Relaxed structures from a DFT study of F on O's site next to Sc on Mg's site in MgO (Fm-3m)

They can include metastable forms, forms that only their symmetry keeps from distorting, and reference structures, such as a clean host or a free molecule. Many lattices were held, and may come from another functional. Learned potentials proposed many of the starting structures, and made any amorphous part.

A supercell with the defect (1 F, 79 Mg, 79 O and 1 Sc atoms, charge +1, net moment 1 μB), relaxed in HSE06:
160
Lattice="4.2038 8.4076 -8.4076 8.4076 8.4076 4.2038 8.4076 -8.4076 4.2038" pbc="T T T"
Mg 4.203 6.291 -6.296
O 6.302 6.308 -6.314
Mg 6.32 8.407 -6.272
Sc 12.612 0 -4.18
O 8.411 2.103 -4.21
Mg 10.495 2.139 -4.202
Mg 4.204 4.201 -4.202
O 6.306 4.203 -4.204
Mg 8.403 4.209 -4.206
O 10.501 4.217 -4.208
Mg 12.611 4.244 -4.191
O 4.204 6.296 -4.195
Mg 6.302 6.303 -4.202
O 8.403 6.306 -4.208
Mg 10.505 6.312 -4.206
O 12.609 6.315 -4.201
O 6.31 8.407 -4.196
Mg 8.409 8.407 -4.207
O 10.508 8.407 -4.205
O 8.403 10.508 -4.208
Mg 10.505 10.501 -4.206
O 12.609 10.499 -4.201
O 10.501 12.596 -4.208
Mg 12.611 12.57 -4.193
Mg 6.315 -0.001 -2.102
O 8.412 -0.001 -2.108
Mg 10.492 0 -2.068
O 2.076 2.078 -2.099
Mg 4.221 2.112 -2.102
O 6.311 2.103 -2.103
Mg 8.408 2.102 -2.104
O 10.513 2.099 -2.108
Mg 12.611 2.118 -2.09
O 14.71 2.099 -2.109
O 4.202 4.2 -2.099
Mg 6.308 4.204 -2.103
O 8.41 4.205 -2.102
Mg 10.51 4.209 -2.1
O 12.609 4.217 -2.091
Mg 14.711 4.208 -2.099
O 6.31 6.307 -2.098
Mg 8.407 6.295 -2.115
O 10.504 6.31 -2.098
Mg 12.61 6.309 -2.097
O 14.711 6.306 -2.1
Mg 16.8 6.294 -2.103
O 8.408 8.407 -2.12
Mg 10.52 8.407 -2.115
O 12.609 8.407 -2.098
Mg 14.706 8.407 -2.105
O 16.792 8.407 -2.107
Mg 8.407 10.518 -2.115
O 10.504 10.503 -2.098
Mg 12.61 10.505 -2.097
O 14.711 10.508 -2.1
Mg 16.8 10.52 -2.103
Mg 10.511 12.605 -2.1
O 12.609 12.598 -2.093
Mg 14.711 12.606 -2.1
O 12.611 0.002 -2.016
Mg 8.409 8.406 -0.111
O 10.506 -4.207 0.004
Mg 6.31 -2.101 -0.002
O 8.41 -2.098 -0.006
Mg 10.512 -2.102 0.003
O 2.123 -0.001 -0.034
Mg 4.227 -0.001 0.007
O 6.308 -0.001 -0.003
Mg 8.405 -0.001 0.002
O 10.504 -0.001 0.008
Mg 12.61 0 0.021
Mg 2.117 2.138 0.002
O 4.202 2.102 -0.006
Mg 6.31 2.099 -0.002
O 8.41 2.096 -0.006
Mg 10.512 2.101 0.003
O 12.612 2.111 0.01
Mg 14.71 2.103 0.002
Mg 4.208 4.209 0
O 6.309 4.205 0.003
Mg 8.409 4.185 -0.012
O 10.506 4.206 0.004
Mg 12.611 4.206 0.002
O 14.714 4.203 0
Mg 16.81 4.196 -0.002
Mg 6.308 6.301 -0.004
O 8.408 6.318 0.017
Mg 10.509 6.3 -0.003
O 12.607 6.31 0.008
Mg 14.713 6.302 0
O 16.818 6.303 -0.006
Mg 18.902 6.267 0.001
O 10.495 8.407 0.015
Mg 12.629 8.407 -0.011
O 14.715 8.407 0
Mg 16.794 8.407 0.006
O 18.897 8.406 -0.033
Mg 10.509 10.513 -0.003
O 12.607 10.503 0.008
Mg 14.713 10.511 0
F 8.409 8.399 1.968
Mg 6.297 -4.182 2.099
O 8.408 -4.169 2.092
Mg 10.519 -4.182 2.1
Mg 4.203 -2.103 2.101
O 6.301 -2.096 2.098
Mg 8.408 -2.088 2.099
O 10.513 -2.097 2.103
Mg 12.614 -2.104 2.103
O 4.198 -0.001 2.097
Mg 6.306 -0.001 2.102
O 8.405 -0.001 2.102
Mg 10.506 -0.001 2.102
O 12.616 -0.001 2.107
Mg 14.707 -0.001 2.091
Mg 4.203 2.101 2.101
O 6.301 2.095 2.098
Mg 8.407 2.087 2.098
O 10.513 2.096 2.104
Mg 12.614 2.102 2.103
O 14.718 2.099 2.107
O 4.206 4.205 2.099
Mg 6.297 4.181 2.099
O 8.408 4.167 2.091
Mg 10.519 4.181 2.1
O 12.61 4.206 2.105
Mg 14.715 4.202 2.101
O 16.818 4.201 2.103
Mg 8.408 6.177 2.102
O 6.332 6.328 2.104
O 10.485 6.328 2.104
Mg 12.629 6.294 2.102
O 14.718 6.303 2.101
Mg 16.815 6.304 2.1
O 18.921 6.307 2.095
Mg 10.636 8.407 2.075
O 12.638 8.407 2.098
O 8.408 -6.203 4.193
O 10.518 -4.19 4.2
Mg 10.51 -2.096 4.204
O 12.619 -2.097 4.209
Mg 8.407 -0.001 4.202
O 10.507 -0.001 4.203
Mg 12.596 -0.001 4.189
O 14.731 -0.001 4.218
Mg 10.51 2.094 4.204
O 12.619 2.096 4.209
Mg 14.716 2.105 4.2
O 16.816 2.087 4.223
O 10.517 4.189 4.2
Mg 12.616 4.197 4.204
O 14.717 4.201 4.207
Mg 16.817 4.221 4.193
O 8.408 6.204 4.188
Mg 10.525 6.267 4.205
O 12.611 6.303 4.198
Mg 14.589 -0.001 6.279
O 14.741 2.077 6.308
Mg 16.816 2.229 6.309
O 12.613 4.201 6.303
